Simulation summary

## Ge dangling bond back-bonded to two Ge and one O near the GeO<sub>2</sub>/Ge(001) interface, 0.9 Å into the Ge from interface 1, total charge 0, reaction: Ge-H + H′2 → Ge-H′ + HH′
r²SCAN+rVV10 results
remark: one path at one site in one model; an end point may not be fully relaxed; more than one step, with one saddle converged; not checked against measurements
energy of the transition state relative to the neutral passivated site alone and H2 in the gas: 2.72 eV